Calculated properties

When a Si atom (bonded to 3 H and N) of intact adsorbed SiH3(NiPr2) on bare anatase TiO2(101) (coverage 0.86 per nm²) is calculated with r2SCAN ΔSCF on r2SCAN+rVV10 geometries (remark: not checked against measurements), the core-level Si 2p3/2 binding-energy shift (relative to Si bonded to 3 H and N in gaseous SiH3(NiPr2)) is -0.14 eV, the initial-state part of the Si 2p3/2 shift (relative to Si bonded to 3 H and N in gaseous SiH3(NiPr2)) is 1.06 eV and the final-state (screening) part of the Si 2p3/2 shift (relative to Si bonded to 3 H and N in gaseous SiH3(NiPr2)) is -1.20 eV. When a Si atom (bonded to 2 H and 2 N, and to N of the surface) of intact adsorbed SiH2(NHtBu)2 on clean β-Si3N4(0001) surface (coverage 0.67 per nm²) is calculated with PBEsol ΔSCF on r2SCAN+rVV10 geometries (remark: not checked against measurements; the surface is metastable, as it has a lower form; partly dissociated, with a bond stretched by over 18%; at best metastable, as a reacted form is lower), the core-level Si 2p3/2 binding-energy shift (relative to Si bonded to 2 H and 2 N in gaseous SiH2(NHtBu)2) is 0.39 eV. We ran r2SCAN ΔSCF on r2SCAN+rVV10 geometries on a Si atom (bonded to 3 Cl and Si, and to Ge of the surface) of intact adsorbed Si2Cl6 on bare Si0.5Ge0.5(100), with buckled dimers (p(2×2)) (coverage 0.82 per nm²) (remark: not checked against measurements; one random arrangement of the alloy; at best metastable, as a reacted form is lower) and found that its core-level Si 2p3/2 binding-energy shift (relative to Si bonded to 3 Cl and Si in gaseous Si2Cl6) is -2.48 eV, its initial-state part of the Si 2p3/2 shift (relative to Si bonded to 3 Cl and Si in gaseous Si2Cl6) is -0.33 eV and its final-state (screening) part of the Si 2p3/2 shift (relative to Si bonded to 3 Cl and Si in gaseous Si2Cl6) is -2.15 eV. We ran PBEsol ΔSCF on r2SCAN+rVV10 geometries on a Si atom (in SiH2; bonded to 2 H, and to 2 O of the surface) of reacted SiH2I2 (split into SiH2 (on O) and 2 × I (on Ga)) on clean β-Ga2O3(010) surface (coverage 0.73 per nm²) (remark: not checked against measurements; the surface is metastable, as it has a lower form; other products may be lower) and found that its core-level Si 2p3/2 binding-energy shift (relative to Si bonded to 2 H and 2 I in gaseous SiH2I2) is -0.17 eV. We ran HSE06 ΔSCF on r2SCAN+rVV10 geometries on a Si atom (in a molecule with no bond to the surface; bonded to 3 O and C) of intact adsorbed (3-aminopropyl)triethoxysilane on trimethylsilylated α-cristobalite SiO2(101) (2.4 OSiMe3/nm², 2.4 OH/nm²) (coverage 0.61 per nm²) (remark: not checked against measurements; one of several forms of this termination) and found that its core-level Si 2p3/2 binding-energy shift (relative to Si bonded to 3 O and C in gaseous APTES) is -0.34 eV. When a Si atom (in a molecule with no bond to the surface; bonded to 3 H and N) of intact adsorbed SiH3(NiPr2) on am-InGaZnO4 with a surface OH concentration of 6.9 per nm² (coverage 0.86 per nm²) is calculated with r2SCAN ΔSCF on r2SCAN+rVV10 geometries (remark: not checked against measurements; one small patch, and a learned potential made the glass; the surface is metastable, as it has a lower form), the core-level Si 2p3/2 binding-energy shift (relative to Si bonded to 3 H and N in gaseous SiH3(NiPr2)) is -0.71 eV, the initial-state part of the Si 2p3/2 shift (relative to Si bonded to 3 H and N in gaseous SiH3(NiPr2)) is 0.31 eV and the final-state (screening) part of the Si 2p3/2 shift (relative to Si bonded to 3 H and N in gaseous SiH3(NiPr2)) is -1.02 eV. When a Si atom (in C4H11NSi; bonded to H and N, and to O and Ir of the surface) of reacted SiH3(NEt2) (split into C4H11NSi (on Ir and O), OH (with O from the slab, with no bond to the surface) and H (on Ir)) on (2×2) phase of fcc-site O on Ir(111) at 1/4 ML coverage (coverage 0.98 per nm²) is calculated with RPBE ΔSCF on r2SCAN+rVV10 geometries (remark: not checked against measurements; other products may be lower), the core-level Si 2p3/2 binding-energy shift (relative to Si bonded to 3 H and N in gaseous SiH3(NEt2), after adding the adsorbate-free surface's work function) is -0.82 eV. When a Si atom (in a molecule with no bond to the surface; bonded to N and 3 C) of intact adsorbed trimethyl(pyrrolidino)silane on Ru(0001)-(1×1)-H with H in all fcc hollows (coverage 0.99 per nm²) is calculated with RPBE ΔSCF on r2SCAN+rVV10 geometries (remark: not checked against measurements; the hole is probably overscreened in this small cell), the core-level Si 2p3/2 binding-energy shift (relative to Si bonded to N and 3 C in gaseous SiMe3(NC4H8), after adding the adsorbate-free surface's work function) is -0.63 eV. When a Si atom (in Br3Si; bonded to 3 Br, and to O of the surface) of reacted SiBr4 (split into Br3Si (on O) and Br (on Hf)) on am-HfO2 with a surface OH concentration of 6.7 per nm² (coverage 0.84 per nm²) is calculated with PBEsol ΔSCF on r2SCAN+rVV10 geometries (remark: not checked against measurements; one small patch, and a learned potential made the glass; other products may be lower), the core-level Si 2p3/2 binding-energy shift (relative to Si bonded to 4 Br in gaseous SiBr4) is -2.45 eV. When a Si atom (in SiH3; bonded to 3 H, and to 3 Ti of the surface) of the adsorbed product of the step SiH4 → SiH3* + H* on adsorbate-free Ti(0001) (coverage 0.84 per nm²) is calculated with r2SCAN ΔSCF on r2SCAN+rVV10 geometries (remark: not checked against measurements; the product may have lower forms), the core-level Si 2p3/2 binding-energy shift (relative to Si bonded to 4 H in gaseous SiH4, after adding the adsorbate-free surface's work function) is -3.17 eV, the initial-state part of the Si 2p3/2 shift (relative to Si bonded to 4 H in gaseous SiH4, after adding the adsorbate-free surface's work function) is 0.55 eV and the final-state (screening) part of the Si 2p3/2 shift (relative to Si bonded to 4 H in gaseous SiH4, after adding the adsorbate-free surface's work function) is -3.72 eV. When a Si atom (bonded to H and Cl, and to 3 Mo of the surface) of intact adsorbed SiH3Cl on adsorbate-free Mo(110) (coverage 0.89 per nm²) is calculated with RPBE ΔSCF on r2SCAN+rVV10 geometries (remark: not checked against measurements; at best metastable, as a reacted form is lower), the core-level Si 2p3/2 binding-energy shift (relative to Si bonded to 3 H and Cl in gaseous SiH3Cl, after adding the adsorbate-free surface's work function) is -2.83 eV. When a Si atom (bonded to 4 O) of intact adsorbed Si(OEt)4 on GaAs(110) (clean surface) (coverage 0.74 per nm²) is calculated with PBEsol ΔSCF on r2SCAN+rVV10 geometries (remark: not checked against measurements), the core-level Si 2p3/2 binding-energy shift (relative to Si bonded to 4 O in gaseous Si(OEt)4) is 0.69 eV.